Computed values

Mg$_{6}$AgSn (P4/mmm) | r2SCAN | Drude plasma frequency: 6.58 eV | rms band velocity at the Fermi level: 9.97 ×10⁵ m/s | ρ·λ: 11.8 ×10⁻¹⁶ Ω m² | minimum plasma energy ħω_p: 6.45 eV | largest intraband plasma frequency: 6.85 eV | resistivity × MFP along the best axis: 11.2 ×10⁻¹⁶ Ω m²
NbVZn4 (F-43m) | r2SCAN | Drude plasma frequency: 2.85 eV | rms band velocity at the Fermi level: 2.30 ×10⁵ m/s | ρ·λ: 16.5 ×10⁻¹⁶ Ω m² | transport spin polarization P$_{t}$: 11 %
D03 Fe$_{3}$Al | r2SCAN | Drude plasma frequency: 6.48 eV | rms band velocity at the Fermi level: 4.01 ×10⁵ m/s | ρ·λ: 7.22 ×10⁻¹⁶ Ω m² | transport spin polarization P$_{t}$: 75 %
CrPd$_{6}$Sn (P4/mmm) | r2SCAN | Drude plasma frequency: 3.01 eV | rms band velocity at the Fermi level: 2.39 ×10⁵ m/s | ρ·λ: 15.3 ×10⁻¹⁶ Ω m² | minimum plasma energy ħω_p: 2.90 eV | largest intraband plasma frequency: 3.24 eV | resistivity × MFP along the best axis: 13.9 ×10⁻¹⁶ Ω m²
Pd2AuAs (Cmcm) | r2SCAN | Drude plasma frequency: 4.10 eV | rms band velocity at the Fermi level: 6.16 ×10⁵ m/s | ρ·λ: 19.2 ×10⁻¹⁶ Ω m² | minimum plasma energy ħω_p: 3.59 eV | largest intraband plasma frequency: 4.60 eV | resistivity × MFP along the best axis: 17.2 ×10⁻¹⁶ Ω m²
Cu$_{2}$AuGe$_{4}$ (C2/m) | r2SCAN | Drude plasma frequency: 7.46 eV | rms band velocity at the Fermi level: 10.0 ×10⁵ m/s | ρ·λ: 9.51 ×10⁻¹⁶ Ω m² | minimum plasma energy ħω_p: 7.00 eV | largest intraband plasma frequency: 7.70 eV | resistivity × MFP along the best axis: 9.00 ×10⁻¹⁶ Ω m²
La2Zn3 (Cmcm) | r2SCAN | Drude plasma frequency: 3.01 eV | rms band velocity at the Fermi level: 3.05 ×10⁵ m/s | ρ·λ: 17.7 ×10⁻¹⁶ Ω m² | minimum plasma energy ħω_p: 2.19 eV | largest intraband plasma frequency: 3.68 eV | resistivity × MFP along the best axis: 12.1 ×10⁻¹⁶ Ω m²
Y5CuZn4 (P4/mmm) | r2SCAN | Drude plasma frequency: 3.78 eV | rms band velocity at the Fermi level: 3.74 ×10⁵ m/s | ρ·λ: 13.9 ×10⁻¹⁶ Ω m² | minimum plasma energy ħω_p: 3.41 eV | largest intraband plasma frequency: 3.96 eV | resistivity × MFP along the best axis: 12.9 ×10⁻¹⁶ Ω m²
Zr$_{6}$NiIr$_{5}$ (Immm) | r2SCAN | Drude plasma frequency: 4.49 eV | rms band velocity at the Fermi level: 4.77 ×10⁵ m/s | ρ·λ: 12.3 ×10⁻¹⁶ Ω m² | minimum plasma energy ħω_p: 3.56 eV | largest intraband plasma frequency: 5.70 eV | resistivity × MFP along the best axis: 7.60 ×10⁻¹⁶ Ω m²
TiFeIr$_{4}$Zn$_{2}$ (P4/mmm) | r2SCAN | Drude plasma frequency: 3.61 eV | rms band velocity at the Fermi level: 6.26 ×10⁵ m/s | ρ·λ: 24.4 ×10⁻¹⁶ Ω m² | minimum plasma energy ħω_p: 3.59 eV | largest intraband plasma frequency: 3.62 eV | resistivity × MFP along the best axis: 24.3 ×10⁻¹⁶ Ω m²
BaAuSi (P2$_{1}$3) | r2SCAN | Drude plasma frequency: 1.62 eV | rms band velocity at the Fermi level: 2.86 ×10⁵ m/s | ρ·λ: 56.8 ×10⁻¹⁶ Ω m²
Pd$_{2}$PtSi (Fmmm) | r2SCAN | Drude plasma frequency: 2.87 eV | rms band velocity at the Fermi level: 4.83 ×10⁵ m/s | ρ·λ: 30.3 ×10⁻¹⁶ Ω m² | minimum plasma energy ħω_p: 2.66 eV | largest intraband plasma frequency: 3.09 eV | resistivity × MFP along the best axis: 25.4 ×10⁻¹⁶ Ω m²
CaSc$_{4}$Al$_{5}$ (P4/mmm) | r2SCAN | Drude plasma frequency: 3.24 eV | rms band velocity at the Fermi level: 4.40 ×10⁵ m/s | ρ·λ: 22.0 ×10⁻¹⁶ Ω m² | minimum plasma energy ħω_p: 1.96 eV | largest intraband plasma frequency: 3.72 eV | resistivity × MFP along the best axis: 16.7 ×10⁻¹⁶ Ω m²
Zr$_{6}$CuAl (I4/mmm) | r2SCAN | Drude plasma frequency: 3.72 eV | rms band velocity at the Fermi level: 3.37 ×10⁵ m/s | ρ·λ: 12.9 ×10⁻¹⁶ Ω m² | minimum plasma energy ħω_p: 2.64 eV | largest intraband plasma frequency: 4.15 eV | resistivity × MFP along the best axis: 10.2 ×10⁻¹⁶ Ω m²
Ca$_{2}$Ni$_{3}$IrAs$_{4}$ (P$\bar{4}$m2) | r2SCAN | Drude plasma frequency: 3.76 eV | rms band velocity at the Fermi level: 4.10 ×10⁵ m/s | ρ·λ: 17.0 ×10⁻¹⁶ Ω m² | minimum plasma energy ħω_p: 3.33 eV | largest intraband plasma frequency: 3.96 eV | resistivity × MFP along the best axis: 15.3 ×10⁻¹⁶ Ω m²
Sr2PdZnAl6 (R-3) | r2SCAN | Drude plasma frequency: 3.33 eV | rms band velocity at the Fermi level: 6.90 ×10⁵ m/s | ρ·λ: 31.9 ×10⁻¹⁶ Ω m² | minimum plasma energy ħω_p: 3.04 eV | largest intraband plasma frequency: 3.46 eV | resistivity × MFP along the best axis: 29.8 ×10⁻¹⁶ Ω m²
Ti$_{4}$CoZn (P4/mmm) | r2SCAN | Drude plasma frequency: 3.18 eV | rms band velocity at the Fermi level: 3.33 ×10⁵ m/s | ρ·λ: 17.0 ×10⁻¹⁶ Ω m² | minimum plasma energy ħω_p: 1.51 eV | largest intraband plasma frequency: 3.74 eV | resistivity × MFP along the best axis: 12.1 ×10⁻¹⁶ Ω m²
Sc$_{2}$Mn$_{2}$Ge$_{2}$C (C2/m) | r2SCAN | Drude plasma frequency: 2.09 eV | rms band velocity at the Fermi level: 2.46 ×10⁵ m/s | ρ·λ: 30.1 ×10⁻¹⁶ Ω m² | minimum plasma energy ħω_p: 1.13 eV | largest intraband plasma frequency: 2.91 eV | resistivity × MFP along the best axis: 17.1 ×10⁻¹⁶ Ω m²
PtRhTe$_{2}$ (Amm2) | r2SCAN | Drude plasma frequency: 4.19 eV | rms band velocity at the Fermi level: 5.55 ×10⁵ m/s | ρ·λ: 16.2 ×10⁻¹⁶ Ω m² | minimum plasma energy ħω_p: 3.32 eV | largest intraband plasma frequency: 5.16 eV | resistivity × MFP along the best axis: 10.9 ×10⁻¹⁶ Ω m²
Hf4GaSiC2 (P-6m2) | r2SCAN | Drude plasma frequency: 4.18 eV | rms band velocity at the Fermi level: 5.82 ×10⁵ m/s | ρ·λ: 16.8 ×10⁻¹⁶ Ω m² | minimum plasma energy ħω_p: 3.61 eV | largest intraband plasma frequency: 4.43 eV | resistivity × MFP along the best axis: 15.4 ×10⁻¹⁶ Ω m²
Ni$_{5}$RhZn$_{4}$ (P4/mmm) | r2SCAN | Drude plasma frequency: 5.48 eV | rms band velocity at the Fermi level: 5.68 ×10⁵ m/s | ρ·λ: 10.2 ×10⁻¹⁶ Ω m² | minimum plasma energy ħω_p: 5.41 eV | largest intraband plasma frequency: 5.61 eV | resistivity × MFP along the best axis: 9.72 ×10⁻¹⁶ Ω m²
EuPdIn (P$\bar{6}$2m) | r2SCAN | Drude plasma frequency: 2.11 eV | rms band velocity at the Fermi level: 2.35 ×10⁵ m/s | ρ·λ: 30.2 ×10⁻¹⁶ Ω m² | minimum plasma energy ħω_p: 2.00 eV | largest intraband plasma frequency: 2.30 eV | resistivity × MFP along the best axis: 25.9 ×10⁻¹⁶ Ω m²
Nb$_{10}$Ge$_{6}$S (P$\bar{3}$1m) | r2SCAN | Drude plasma frequency: 2.72 eV | rms band velocity at the Fermi level: 3.16 ×10⁵ m/s | ρ·λ: 22.5 ×10⁻¹⁶ Ω m² | minimum plasma energy ħω_p: 2.66 eV | largest intraband plasma frequency: 2.82 eV | resistivity × MFP along the best axis: 20.1 ×10⁻¹⁶ Ω m²
Hf4In5Al2 (P2/m) | r2SCAN | Drude plasma frequency: 2.89 eV | rms band velocity at the Fermi level: 3.64 ×10⁵ m/s | ρ·λ: 24.8 ×10⁻¹⁶ Ω m² | minimum plasma energy ħω_p: 1.80 eV | largest intraband plasma frequency: 3.84 eV | resistivity × MFP along the best axis: 16.7 ×10⁻¹⁶ Ω m²
Sc2CrAgC (P4/mmm) | r2SCAN | Drude plasma frequency: 3.09 eV | rms band velocity at the Fermi level: 3.98 ×10⁵ m/s | ρ·λ: 22.4 ×10⁻¹⁶ Ω m² | minimum plasma energy ħω_p: 2.64 eV | largest intraband plasma frequency: 3.82 eV | resistivity × MFP along the best axis: 14.7 ×10⁻¹⁶ Ω m²
YNi$_{3}$Al$_{2}$ (P6/mmm) | r2SCAN | Drude plasma frequency: 4.25 eV | rms band velocity at the Fermi level: 4.55 ×10⁵ m/s | ρ·λ: 14.3 ×10⁻¹⁶ Ω m² | minimum plasma energy ħω_p: 1.93 eV | largest intraband plasma frequency: 6.84 eV | resistivity × MFP along the best axis: 6.02 ×10⁻¹⁶ Ω m²
La$_{4}$YAg (P4/mmm) | r2SCAN | Drude plasma frequency: 3.16 eV | rms band velocity at the Fermi level: 3.65 ×10⁵ m/s | ρ·λ: 19.1 ×10⁻¹⁶ Ω m² | minimum plasma energy ħω_p: 1.90 eV | largest intraband plasma frequency: 3.63 eV | resistivity × MFP along the best axis: 14.6 ×10⁻¹⁶ Ω m²
SrGa$_{2}$AlGe (Imm2) | r2SCAN | Drude plasma frequency: 4.98 eV | rms band velocity at the Fermi level: 8.09 ×10⁵ m/s | ρ·λ: 17.6 ×10⁻¹⁶ Ω m² | minimum plasma energy ħω_p: 2.91 eV | largest intraband plasma frequency: 6.39 eV | resistivity × MFP along the best axis: 11.5 ×10⁻¹⁶ Ω m²
Y3CoGa5 (P-62m) | r2SCAN | Drude plasma frequency: 2.95 eV | rms band velocity at the Fermi level: 4.31 ×10⁵ m/s | ρ·λ: 25.8 ×10⁻¹⁶ Ω m² | minimum plasma energy ħω_p: 2.84 eV | largest intraband plasma frequency: 3.01 eV | resistivity × MFP along the best axis: 25.4 ×10⁻¹⁶ Ω m²
Ca$_{3}$Ni$_{6}$GaB$_{2}$ (R$\bar{3}$m) | r2SCAN | Drude plasma frequency: 3.38 eV | rms band velocity at the Fermi level: 3.48 ×10⁵ m/s | ρ·λ: 16.5 ×10⁻¹⁶ Ω m² | minimum plasma energy ħω_p: 2.74 eV | largest intraband plasma frequency: 4.38 eV | resistivity × MFP along the best axis: 11.1 ×10⁻¹⁶ Ω m²
ScTaPd$_{14}$ (P4/mmm) | r2SCAN | Drude plasma frequency: 3.87 eV | rms band velocity at the Fermi level: 3.03 ×10⁵ m/s | ρ·λ: 12.4 ×10⁻¹⁶ Ω m² | minimum plasma energy ħω_p: 3.55 eV | largest intraband plasma frequency: 4.02 eV | resistivity × MFP along the best axis: 11.8 ×10⁻¹⁶ Ω m²
Zr$_{8}$Co$_{2}$Ni (C2/m) | r2SCAN | Drude plasma frequency: 1.93 eV | rms band velocity at the Fermi level: 1.92 ×10⁵ m/s | ρ·λ: 27.6 ×10⁻¹⁶ Ω m² | minimum plasma energy ħω_p: 1.67 eV | largest intraband plasma frequency: 2.09 eV | resistivity × MFP along the best axis: 24.3 ×10⁻¹⁶ Ω m²